Compound & Case & Method & Remark & Fractional soft-mode contribution to ε$_{ion}$ along c \\
\hline
(Mg, Ta) co-doped anatase TiO$_{2}$ (4 Mg_Ti + 8 Ta_Ti in 12 f.u.) & minimum-energy configuration among those examined, no residual stress, sp. gr. P$\bar{1}$, anatase parent-cell axes (a ≤ b) & r2SCAN+rVV10 & this method missed its lab check & 0.44 \\